Simulation summary

With DD-PBE0 on HSE06 geometries, we obtain for a Co_Sn center in rutile SnO2 (space group P42/mnm) (charge 0, spin 1/2, about D2h symmetry) a total net spin on cobalt atoms of 1.15 electrons, a total net spin on oxygen atoms of -0.15 electrons and a total net spin on tin atoms of 0.01 electrons. With PBEsol on HSE06 geometries, we obtain for a Co_Zr center in baddeleyite (ZrO2) (+1 charge state, S = 2, near-C1 symmetry) (remark: a lower, rearranged state exists; the ground state is unsure; another electronic state than HSE06's) a total net spin on cobalt atoms of 2.25 electrons, a total net spin on oxygen atoms of 1.74 electrons and a total net spin on zirconium atoms of 0.01 electrons.